First-principles data

| Formula | Symmetry | expt. | Method | Result |
|---|---|---|---|---|
| PbCu2SiS4 | P3121 | - | r2SCAN+rVV10 | electron density-of-states effective mass 3.35 mₑ; effective electron mass mn* in the direction of lowest mass 0.55 mₑ; m*e along the heaviest axis 1.46 mₑ; CB to CB+1 separation ΔE at the CBM k-point 0.54 eV; hole density-of-states effective mass 1.57 mₑ; hole effective mass in the lightest direction 1.00 mₑ |
| CdAs2O6 | P-31m | - | r2SCAN+rVV10 | electron density-of-states effective mass 0.29 mₑ; effective electron mass mn* in the direction of lowest mass 0.28 mₑ; m*e along the heaviest axis 0.34 mₑ; CB to CB+1 separation ΔE at the CBM k-point 2.94 eV; hole density-of-states effective mass 7.30 mₑ; hole effective mass in the lightest direction 1.51 mₑ |
| Cs2GeCl6 | Fm-3m | - | r2SCAN+rVV10 | electron density-of-states effective mass 0.61 mₑ; effective electron mass mn* in the direction of lowest mass 0.63 mₑ; m*e along the heaviest axis 0.63 mₑ; CB to CB+1 separation ΔE at the CBM k-point 4.37 eV; hole density-of-states effective mass 9.20 mₑ; hole effective mass in the lightest direction 2.72 mₑ |
| NaCaBiCl6 | P312 | - | r2SCAN+rVV10 | electron density-of-states effective mass 1.81 mₑ; effective electron mass mn* in the direction of lowest mass 0.97 mₑ; m*e along the heaviest axis 1.40 mₑ; CB to CB+1 separation ΔE at the CBM k-point 0.18 eV; hole density-of-states effective mass 1.08 mₑ; hole effective mass in the lightest direction 1.01 mₑ |
| Li2PbF6 | R-3 | - | r2SCAN+rVV10 | electron density-of-states effective mass 1.00 mₑ; effective electron mass mn* in the direction of lowest mass 1.02 mₑ; m*e along the heaviest axis 1.06 mₑ; CB to CB+1 separation ΔE at the CBM k-point 5.00 eV; hole density-of-states effective mass 12.56 mₑ; hole effective mass in the lightest direction 2.37 mₑ |
| Cd2ZnCl6 | P-31m | - | r2SCAN+D4 | electron density-of-states effective mass 0.27 mₑ; minimum energy separation to the next conduction band for states near the CBM 2.56 eV; effective electron mass mn* in the direction of lowest mass 0.27 mₑ; m*e along the heaviest axis 0.28 mₑ; CB to CB+1 separation ΔE at the CBM k-point 2.64 eV; hole density-of-states effective mass 8.98 mₑ |
| K2SiCl6 | Fm-3m | - | r2SCAN+rVV10 | electron density-of-states effective mass 0.52 mₑ; effective electron mass mn* in the direction of lowest mass 0.53 mₑ; m*e along the heaviest axis 0.53 mₑ; CB to CB+1 separation ΔE at the CBM k-point 3.03 eV; hole density-of-states effective mass 6.98 mₑ; hole effective mass in the lightest direction 1.82 mₑ |
| monazite-type LaAsO4 | P21/c | - | r2SCAN+rVV10 | electron density-of-states effective mass 0.54 mₑ; effective electron mass mn* in the direction of lowest mass 0.53 mₑ; m*e along the heaviest axis 0.59 mₑ; CB to CB+1 separation ΔE at the CBM k-point 0.51 eV; hole density-of-states effective mass 3.60 mₑ; hole effective mass in the lightest direction 1.83 mₑ |
| CaMgSn2O6 | R3 | - | r2SCAN+rVV10 | electron density-of-states effective mass 0.34 mₑ; effective electron mass mn* in the direction of lowest mass 0.32 mₑ; m*e along the heaviest axis 0.37 mₑ; CB to CB+1 separation ΔE at the CBM k-point 4.02 eV; hole density-of-states effective mass 17.73 mₑ; hole effective mass in the lightest direction 5.25 mₑ |
| TlGaF6 | Pmmm | - | r²SCAN | electron density-of-states effective mass 0.46 mₑ; effective electron mass mn* in the direction of lowest mass 0.39 mₑ; m*e along the heaviest axis 0.55 mₑ; CB to CB+1 separation ΔE at the CBM k-point 4.02 eV; hole density-of-states effective mass 9.76 mₑ; hole effective mass in the lightest direction 2.94 mₑ |
| Rb2CdF4 | I4/mmm | - | r²SCAN | electron density-of-states effective mass 0.52 mₑ; effective electron mass mn* in the direction of lowest mass 0.51 mₑ; m*e along the heaviest axis 0.57 mₑ; CB to CB+1 separation ΔE at the CBM k-point 3.31 eV; hole density-of-states effective mass 3.65 mₑ; hole effective mass in the lightest direction 1.09 mₑ |
| CdCl2 | R-3m | - | r2SCAN+D4 | electron density-of-states effective mass 0.39 mₑ; minimum energy separation to the next conduction band for states near the CBM 2.55 eV; effective electron mass mn* in the direction of lowest mass 0.38 mₑ; m*e along the heaviest axis 0.45 mₑ; CB to CB+1 separation ΔE at the CBM k-point 2.64 eV; hole density-of-states effective mass 11.97 mₑ |
| Na2PbF6 | R-3 | - | r2SCAN+rVV10 | electron density-of-states effective mass 0.97 mₑ; effective electron mass mn* in the direction of lowest mass 1.00 mₑ; m*e along the heaviest axis 1.01 mₑ; CB to CB+1 separation ΔE at the CBM k-point 5.00 eV; hole density-of-states effective mass 33.10 mₑ; hole effective mass in the lightest direction 8.31 mₑ |
| LiTl2InCl6 | Fm-3m | - | r2SCAN+rVV10 | electron density-of-states effective mass 0.55 mₑ; effective electron mass mn* in the direction of lowest mass 0.56 mₑ; m*e along the heaviest axis 0.56 mₑ; CB to CB+1 separation ΔE at the CBM k-point 3.42 eV; hole density-of-states effective mass 8.13 mₑ; hole effective mass in the lightest direction 1.73 mₑ |
| MgZn2F6 | P-31m | - | r2SCAN+rVV10 | electron density-of-states effective mass 0.50 mₑ; effective electron mass mn* in the direction of lowest mass 0.49 mₑ; m*e along the heaviest axis 0.54 mₑ; hole density-of-states effective mass 4.83 mₑ; hole effective mass in the lightest direction 2.57 mₑ; mh* along the heaviest direction 5.66 mₑ |
| SrTiTeO6 | P312 | - | r2SCAN+rVV10 | electron density-of-states effective mass 1.06 mₑ; effective electron mass mn* in the direction of lowest mass 0.69 mₑ; m*e along the heaviest axis 3.21 mₑ; CB to CB+1 separation ΔE at the CBM k-point 1.23 eV; hole density-of-states effective mass 13.62 mₑ; hole effective mass in the lightest direction 3.84 mₑ |
| CdThV2O8 | I-4m2 | - | r2SCAN+rVV10 | electron density-of-states effective mass 1.48 mₑ; effective electron mass mn* in the direction of lowest mass 1.57 mₑ; m*e along the heaviest axis 1.59 mₑ; CB to CB+1 separation ΔE at the CBM k-point 0.20 eV; hole density-of-states effective mass 7.11 mₑ; hole effective mass in the lightest direction 4.21 mₑ |
| YInF6 | R-3 | - | r2SCAN+rVV10 | electron density-of-states effective mass 0.63 mₑ; effective electron mass mn* in the direction of lowest mass 0.62 mₑ; m*e along the heaviest axis 0.65 mₑ; CB to CB+1 separation ΔE at the CBM k-point 2.84 eV; hole density-of-states effective mass 24.55 mₑ; hole effective mass in the lightest direction 10.05 mₑ |
| InGaO3 II | - | - | r2SCAN+rVV10 | electron density-of-states effective mass 0.23 mₑ; effective electron mass mn* in the direction of lowest mass 0.22 mₑ; m*e along the heaviest axis 0.23 mₑ; CB to CB+1 separation ΔE at the CBM k-point 2.38 eV; hole density-of-states effective mass 7.75 mₑ; hole effective mass in the lightest direction 1.50 mₑ |
| PbInF7 | P-1 | - | r2SCAN+rVV10 | electron density-of-states effective mass 0.52 mₑ; effective electron mass mn* in the direction of lowest mass 0.48 mₑ; m*e along the heaviest axis 0.58 mₑ; CB to CB+1 separation ΔE at the CBM k-point 1.94 eV; hole density-of-states effective mass 16.70 mₑ; hole effective mass in the lightest direction 16.20 mₑ |
| Na2CdBr2F2 | I4/mmm | - | r²SCAN | electron density-of-states effective mass 0.41 mₑ; effective electron mass mn* in the direction of lowest mass 0.38 mₑ; m*e along the heaviest axis 0.43 mₑ; CB to CB+1 separation ΔE at the CBM k-point 3.16 eV; hole density-of-states effective mass 10.21 mₑ; hole effective mass in the lightest direction 2.17 mₑ |
| Li2GeF6 | P-31m | - | r2SCAN+rVV10 | electron density-of-states effective mass 0.86 mₑ; effective electron mass mn* in the direction of lowest mass 0.87 mₑ; m*e along the heaviest axis 0.88 mₑ; CB to CB+1 separation ΔE at the CBM k-point 5.00 eV; hole density-of-states effective mass 33.15 mₑ; hole effective mass in the lightest direction 6.60 mₑ |
| PbB2TeO6 | R-3 | - | r2SCAN+rVV10 | electron density-of-states effective mass 2.14 mₑ; effective electron mass mn* in the direction of lowest mass 0.74 mₑ; m*e along the heaviest axis 1.79 mₑ; CB to CB+1 separation ΔE at the CBM k-point 0.82 eV; hole density-of-states effective mass 0.85 mₑ; hole effective mass in the lightest direction 0.59 mₑ |
| Pb3Cu2Si2S8 | C2 | - | r2SCAN+rVV10 | electron density-of-states effective mass 2.36 mₑ; effective electron mass mn* in the direction of lowest mass 0.24 mₑ; m*e along the heaviest axis 7.53 mₑ; CB to CB+1 separation ΔE at the CBM k-point 0.53 eV; hole density-of-states effective mass 2.99 mₑ; hole effective mass in the lightest direction 0.94 mₑ |
| InOCl | Pmmn | - | r²SCAN | electron density-of-states effective mass 0.37 mₑ; effective electron mass mn* in the direction of lowest mass 0.31 mₑ; m*e along the heaviest axis 0.48 mₑ; CB to CB+1 separation ΔE at the CBM k-point 2.67 eV; hole density-of-states effective mass 7.45 mₑ; hole effective mass in the lightest direction 0.76 mₑ |
| TlIF4 | P4/m | - | r²SCAN | electron density-of-states effective mass 3.62 mₑ; effective electron mass mn* in the direction of lowest mass 0.86 mₑ; m*e along the heaviest axis 1.10 mₑ; CB to CB+1 separation ΔE at the CBM k-point 0.00 eV; hole density-of-states effective mass 7.45 mₑ; hole effective mass in the lightest direction 0.56 mₑ |
| TlThSbO6 | P312 | - | r2SCAN+rVV10 | electron density-of-states effective mass 0.50 mₑ; effective electron mass mn* in the direction of lowest mass 0.50 mₑ; m*e along the heaviest axis 0.54 mₑ; CB to CB+1 separation ΔE at the CBM k-point 2.13 eV; hole density-of-states effective mass 7.58 mₑ; hole effective mass in the lightest direction 2.74 mₑ |
| Na2ZrBr6 | R-3 | - | r²SCAN | electron density-of-states effective mass 9.94 mₑ; effective electron mass mn* in the direction of lowest mass 3.70 mₑ; m*e along the heaviest axis 20.16 mₑ; CB to CB+1 separation ΔE at the CBM k-point 0.13 eV; hole density-of-states effective mass 1.51 mₑ; hole effective mass in the lightest direction 0.60 mₑ |
| β-Ga2O3 | C2/m | electron mass = 0.284 m_e (β, single crystal, 300 K, isotropic, no detectable anisotropy, n-type, optical Hall effect) | r2SCAN+rVV10 | electron density-of-states effective mass 0.26 mₑ; effective electron mass mn* in the direction of lowest mass 0.26 mₑ; m*e along the heaviest axis 0.27 mₑ; CB to CB+1 separation ΔE at the CBM k-point 3.37 eV; hole density-of-states effective mass 7.15 mₑ; hole effective mass in the lightest direction 2.30 mₑ |
| HfW2O8 | P-3m1 | - | r²SCAN | electron density-of-states effective mass 1.83 mₑ; effective electron mass mn* in the direction of lowest mass 0.71 mₑ; m*e along the heaviest axis 3.83 mₑ; CB to CB+1 separation ΔE at the CBM k-point 0.00 eV; hole density-of-states effective mass 14.52 mₑ; hole effective mass in the lightest direction 4.13 mₑ |
| GaTeCl | Pnnm | - | r2SCAN+rVV10 | electron density-of-states effective mass 1.43 mₑ; effective electron mass mn* in the direction of lowest mass 0.20 mₑ; m*e along the heaviest axis 3.72 mₑ; CB to CB+1 separation ΔE at the CBM k-point 0.15 eV; hole density-of-states effective mass 0.72 mₑ; hole effective mass in the lightest direction 0.20 mₑ |